{"compound": "monoclinic PtTa2S4Se2", "space_group": "C2/m, no. 12", "system": "-1.2% uniaxial strain parallel to [010]", "method": "r²SCAN+D3(BJ)", "a-axis lattice constant [Å]": 12.23, "b lattice parameter [Å]": 3.267, "lattice parameter c [Å]": 9.981, "ρ_calc [g/cm3]": 7.749, "average nearest-neighbour interatomic distance [Å]": 2.421, "shortest S–neighbor distance in the first coordination shell [Å]": 2.326}
{"compound": "SrAuSe2", "space_group": "C2/m", "method": "PBEsol", "formation energy from the elements [eV/atom]": -1.00}
{"compound": "orthorhombic Mg3MoN4", "space_group": "Pmn21, no. 31", "system": "ε_biax = +1.5% in the (010) plane, all other strains zero", "method": "r²SCAN", "energy difference ΔE with respect to the unstrained lattice [meV per atom]": 4.697, "mean in-plane stress (negative in compression) [GPa]": 4.087}
{"compound": "tetragonal CdPb4S5", "space_group": "I4/mmm, no. 139", "system": "-1% uniaxial strain parallel to [100]", "method": "evGW@r²SCAN", "calculated lowest direct band-gap energy E_dir [eV]": 1.323}